Calculated properties

r²SCAN+rVV10//rev-vdW-DF2 gives the loss of one H atom from adsorbed CH3CH(CH3)OH to the Mo(110) surface, leaving CH3CH(CH2)OH* and H* (remark: not checked against measurements) a ΔE_rxn (species adsorbed separately) of -0.64 eV. HISS gives interstitial H near the interface of monoclinic HfO2(001) on amorphous SiO2 (1.6 Å into the amorphous SiO2 from interface 1, bonded to 1 O at charge +1, bonded to 1 Si at charge -1) (remark: one site in one model; includes a wider rearrangement of the stack; the same calculation in HSE06 missed its lab check) a defect level (+1/-1) measured from the valence band edge of monoclinic HfO2 of 4.99 eV. r²SCAN ΔSCF on HSE06 geometries gives an O atom (bonded to 3 Al at 1.73 to 2.07 Å; 4.2 Å into the amorphous Al2O3 from the interface) in a stack of amorphous Al2O3 on amorphous In3GaZn2O8 (remark: atoms' shifts narrowly missed their lab check; one small model of the interface; includes this model's interface dipole) an O 1s CLS vs. mean BE inside a-In3GaZn2O8 of 0.44 eV. r2SCAN meta-GGA predicts that the 21 Ga atoms in amorphous mixed oxide of indium, gallium and zinc in the atomic proportions 1:3:6 (defect-free, quenched sample 1) (remark: such values missed their lab check; a learned potential made the glass) has an average magnitude of the ⁷¹Ga quadrupole coupling constant C_Q over all Ga atoms of 19.0 MHz, a ⟨abs(C_Q)⟩ of ⁷¹Ga over the 18 sites with 4 Ga–O bonds each of 19.2 MHz and a ⟨abs(C_Q)⟩ of ⁷¹Ga over the 3 sites with 5 Ga–O bonds each of 17.6 MHz. LAK ΔSCF on r²SCAN geometries gives a Zn atom (with a share of the trapped electrons; neighbours O at 1.98, 2.01 and 2.08 Å; nearest metal In at 2.71 Å; 1.56 Å from the defect) at an O vacancy (charge 0; the missing O was bonded to 3 In and 1 Zn; nearest metals Zn at 1.6 Å, In at 2.0 Å, In at 2.3 Å, In at 2.5 Å and Zn at 3.0 Å) in InGaZnO4 (amorphous) (remark: not checked against measurements; a learned potential made the glass) a Zn 2p XPS binding energy shift vs. the mean over Zn atoms in the defect-free film of 0.04 eV. rev-vdW-DF2 gives the reaction MeCpH* → (MeCp)* + H* on Rh(211) (MeCpH: 1-methylcyclopentadiene) a C–H distance in the transition state, breaking bond of 1.55 angstrom, a ν‡ (magnitude of the imaginary frequency, fixed slab) of 815 cm⁻¹, a net Bader charge of the adsorbate at the transition state of -0.09 e and a ZPE difference between transition state and initial state of -0.14 eV. CCSD(T)//ωB97X-D3(BJ) gives gaseous ZrI3 (name: zirconium triiodide) (remark: not checked against measurements) an adiabatic ionization energy of 7.38 eV. harmonic transition-state theory on r²SCAN+rVV10//rev-vdW-DF2 gives *SiClF → *SiF + *Cl on t-MoSi2(112) (tetragonal phase, Si-terminated) (remark: the same calculation in rev-vdW-DF2 missed its lab check on barriers; the surface itself rearranges) a log10 of the reverse rate constant in s⁻¹ at 300 °C, per site at unit coverages of 6.9. B2GP-PLYP-D3(BJ)//ωB97X-D3(BJ) predicts that the gas-phase dissociative ionization e⁻ + Ir(MeCp)(C2H4) → Ir(C2H4) + MeCp⁺ + 2 e⁻ (remark: not checked against measurements; a ground state's spin is unsure) has a thermochemical threshold at 0 K of 12.02 eV. r²SCAN+rVV10 predicts that the reaction O-H* + MoO2Cl2 → O-MoO2Cl* + HCl at a full inhibitor layer of butanethiol (bound by BuSH + OH* → C4H9S* + H2O; 2.7 per nm²) on amorphous TiO2 surface bearing 4.1 OH groups per nm² (1.46 nm² cell) (remark: not checked against measurements; one patch of a glass that a learned potential made; other bonds change too; the separated products may be too high) has a ΔE_rxn (separated reactants → separated products) of -0.41 eV. r²SCAN+rVV10 gives a Si atom (bonded to 3 C and N) of intact adsorbed SiMe3(NMe2) on bare β-Si3N4(0001) (coverage 0.67 per nm²) (remark: the surface is metastable, as it has a lower form; at best metastable, as a reacted form is lower) a Si–C bond length of 1.87 angstrom, a Si–N bond length of 1.90 angstrom and a height above the topmost non-hydrogen atom of the adsorbate-free surface of 2.7 angstrom. PBEsol ΔSCF on r²SCAN+rVV10 geometries predicts that a C atom (in C12H15HfO; bonded to 3 H and C; one of 2 alike) of the adsorbed product of the step O-Hf(MeCp)2(OMe)* + H2O → O-Hf(MeCp)2(OH)* + MeOH (earlier: Hf(MeCp)2Me(OMe) binds at O-H and loses Me as CH4) on hydroxylated m-HfO2(-111) with terminal and bridging OH coverages of 2.3 and 2.3 nm⁻² (coverage 0.76 per nm²) (remark: not checked against measurements; the product may have lower forms) has a core-level C 1s binding-energy shift (relative to C bonded to 3 H and C in gaseous Hf(MeCp)2Me(OMe)) of -0.18 eV. r²SCAN on HSE06 geometries gives Al(C) in cubic diamond (carbon) (charge 0, spin 1/2, about C3v symmetry, nucleus: C with 4 C at 1.53 to 1.54 Å, 3.72 Å from the atom with the most spin, mean of 3 alike) (remark: in a test radical the isotropic part was over 25% off the all-electron value) a ¹³C Fermi contact term a of 3.38 MHz and a dipolar part of the ¹³C hyperfine interaction, (A∥ − A_iso)/2 of 1.59 MHz. r²SCAN+rVV10 gives tricarbonyl(2,3-dimethylbutadiene)ruthenium adsorbed on a full inhibitor layer of pyridine (bound by pyridine → C5H4N* + ½ H2; 4.5 per nm²) on bare TiN(100) surface (1.78 nm² cell) (remark: its electronic state is in doubt) a nearest-neighbor distance from the molecule's H to inhibitor C of 2.53 angstrom, a z(Ru, precursor) − z(top heavy atom, undisturbed layer) of 3.4 angstrom and a Bader charge of the adsorbate of -0.01 e. HSE06 on r²SCAN+rVV10 geometries gives Ce-doped antipolar orthorhombic Pbca ZrO2 with 6.25% of the cation sites occupied by Ce (clamped to the polar phase's (001) plane at -1% biaxial strain, in its own lowest orientation, one quasi-random Zr30Ce2O64 cell) (remark: not checked against measurements) a calculated band gap (counting any defect levels) of 4.17 eV. r2SCAN meta-GGA predicts that a Zn atom (bonded to 4 O and 1 H; to 4 O without the defect; 2.15 Å from the defect) at an O vacancy holding one H (charge -1; as H on metal; the missing O was bonded to 2 Ga and 2 Zn; nearest metals Ga at 1.4 Å, Ga at 1.7 Å, Ga at 2.1 Å, Ga at 3.0 Å and Ga at 3.6 Å) in non-crystalline Ga-Zn oxide of metal composition Ga:Zn = 5:1 (remark: such values missed their lab check; a learned potential made the glass; metals trap two of the electrons, and in HSE06 such forms are almost never as stable as charge +1) has a ⁶⁷Zn NQCC (C_Q) of 26.1 MHz and an EFG asymmetry parameter η of 0.62.